Simulation summary

formula  case  functional  remark  (+2/+1) charge transition level above the Ge VBM [eV]
Ge_2O≡Ge• dangling bond with added SH, near the HfO₂/Ge(001) interface  bottom interface Ge(001)/HfO₂, no. 2, 0.3 Å on the Ge side  HSE06  one site in one model; one charge is only metastable; a lower structure may be missing; the passivant also bonds to other atoms; this method missed its lab check  0.72